DFT results

At the r2SCAN+rVV10 level, Ba2P3 in P21/c shows a number of electrons in occupied 5p states per Ba atom of 6.0, a Ba 5p-band center vs. VBM (occupied states) of -13.27 eV, a number of electrons in occupied 3p states per P atom of 4.1 and a P 3p-band center vs. VBM (occupied states) of -2.50 eV. At the r2SCAN+rVV10 level, ScK3S3 in C2/m shows a number of electrons in occupied 3p states per K atom of 6.0, a K 3p-band center vs. VBM (occupied states) of -12.82 eV, a number of electrons in occupied 3d states per Sc atom of 1.7, a number of electrons in occupied 3p states per S atom of 5.1 and a S 3p-band center vs. VBM (occupied states) of -0.93 eV. At the r2SCAN level, CsAu(IO3)4 in C2 shows a number of electrons in occupied 2p states per O atom of 4.9 and an O 2p-band center vs. VBM (occupied states) of -2.15 eV. At the r2SCAN+rVV10 level, GaCa6Sb2 in P-62m shows a number of electrons in occupied 5p states per Sb atom of 4.9 and a Sb 5p-band center vs. E_F (occupied states) of -2.85 eV. At the r2SCAN level, Fe2Tm3Ge3 in Cmcm shows a number of electrons in occupied 5d states per Tm atom of 2.2, a Tm 5d-band center vs. E_F (occupied states) of -2.50 eV, a number of electrons in occupied 3d states per Fe atom of 6.7, a Fe 3d-band center vs. E_F (occupied states) of -2.58 eV, a number of electrons in occupied 4s states per Ge atom of 1.3 and a Ge 4s-band center vs. E_F (occupied states) of -9.06 eV. At the r2SCAN level, CoScGe in Pnma shows a number of electrons in occupied 3d states per Sc atom of 1.9, a Sc 3d-band center vs. E_F (occupied states) of -2.14 eV, a number of electrons in occupied 3d states per Co atom of 7.9, a Co 3d-band center vs. E_F (occupied states) of -1.96 eV, a number of electrons in occupied 4s states per Ge atom of 1.4 and a Ge 4s-band center vs. E_F (occupied states) of -9.32 eV. According to r2SCAN+rVV10, C7H5NO5Sr in P-1 has a number of electrons in occupied 2p states per C atom of 2.5, a C 2p-band center vs. VBM (occupied states) of -4.89 eV, a number of electrons in occupied 2p states per O atom of 4.8, an O 2p-band center vs. VBM (occupied states) of -2.67 eV, a number of electrons in occupied 2p states per N atom of 3.6 and a N 2p-band center vs. VBM (occupied states) of -3.46 eV. At the r2SCAN level, ScSbO4 in I41md shows a number of electrons in occupied 2p states per O atom of 5.0 and an O 2p-band center vs. VBM (occupied states) of -2.53 eV. At the r2SCAN+rVV10 level, AuScSnTe3 in Cmcm shows a number of electrons in occupied 5d states per Au atom of 9.6, an Au 5d-band center vs. E_F (occupied states) of -5.24 eV, a number of electrons in occupied 3d states per Sc atom of 1.8, a Sc 3d-band center vs. E_F (occupied states) of -2.74 eV, a number of electrons in occupied 5s states per Sn atom of 1.9 and a Sn 5s-band center vs. E_F (occupied states) of -6.76 eV. At the r2SCAN level, IrRh2W in Cmcm shows a number of electrons in occupied 5d states per W atom of 4.8, a W 5d-band center vs. E_F (occupied states) of -3.75 eV, a number of electrons in occupied 4d states per Rh atom of 8.2, a Rh 4d-band center vs. E_F (occupied states) of -3.60 eV, a number of electrons in occupied 5d states per Ir atom of 7.8 and an Ir 5d-band center vs. E_F (occupied states) of -3.91 eV. At the r2SCAN level, Rb2Al2O9P2 in P-1 shows a number of electrons in occupied 4p states per Rb atom of 6.0, a Rb 4p-band center vs. VBM (occupied states) of -8.37 eV, a number of electrons in occupied 3p states per Al atom of 0.7, an Al 3p-band center vs. VBM (occupied states) of -4.09 eV, a number of electrons in occupied 3p states per P atom of 1.1 and a P 3p-band center vs. VBM (occupied states) of -4.99 eV. At the r2SCAN+rVV10 level, C4N5S3Cl3 in P21/m shows a number of electrons in occupied 2p states per C atom of 2.2, a C 2p-band center vs. VBM (occupied states) of -6.53 eV, a number of electrons in occupied 2p states per N atom of 3.5, a N 2p-band center vs. VBM (occupied states) of -4.12 eV, a number of electrons in occupied 3p states per S atom of 3.1 and a S 3p-band center vs. VBM (occupied states) of -4.60 eV. At the r2SCAN level, PdAgAsO6 in P-31c shows a number of electrons in occupied 4p states per As atom of 1.1, an As 4p-band center vs. VBM (occupied states) of -5.82 eV, a number of electrons in occupied 2p states per O atom of 4.8 and an O 2p-band center vs. VBM (occupied states) of -3.28 eV. According to r2SCAN+rVV10, C11H15Cl2NO2 in P21 has a number of electrons in occupied 2p states per N atom of 3.9, a N 2p-band center vs. VBM (occupied states) of -7.10 eV, a number of electrons in occupied 3p states per Cl atom of 5.4 and a Cl 3p-band center vs. VBM (occupied states) of -1.49 eV. According to r2SCAN, AlInSc2 in P4/mmm has a number of electrons in occupied 3d states per Sc atom of 1.9, a Sc 3d-band center vs. E_F (occupied states) of -1.55 eV, a number of electrons in occupied 5s states per In atom of 1.1, an In 5s-band center vs. E_F (occupied states) of -5.98 eV, a number of electrons in occupied 5p states per In atom of 2.4 and an In 5p-band center vs. E_F (occupied states) of -2.67 eV. At the r2SCAN level, PtRh4Ca2B4 in Fmmm shows a number of electrons in occupied 4d states per Rh atom of 8.3, a Rh 4d-band center vs. E_F (occupied states) of -3.53 eV, a number of electrons in occupied 5d states per Pt atom of 8.8, a Pt 5d-band center vs. E_F (occupied states) of -4.58 eV, a number of electrons in occupied 2p states per B atom of 2.5 and a B 2p-band center vs. E_F (occupied states) of -4.24 eV.